DFT results

formula & space group & system & theory & remark & spin population summed over all H atoms [electrons] & spin population summed over all N atoms [electrons] & spin population summed over all O atoms [electrons] & spin population summed over all P atoms [electrons] & spin population summed over all Si atoms [electrons] \\
\hline
Si2N2O & Cmc21 & P on Si's site next to interstitial H, charge -1, spin 1/2, about C1 symmetry & DFT-HSE06 & this charge is never the stable one & 0.00 & 0.20 & 0.08 & 0.68 & 0.04 \\